Calculated properties

formula  space group  method  average volume per atom [Å^3/atom]
InAlS3  R3m  vdW-DF2  25